First-principles data

Pu2Ni17 (space group No. 194)
functional: DFT-r2SCAN
average Bader volume per Pu atom: 18.4 Å3
average Bader volume per Ni atom: 11.6 Å3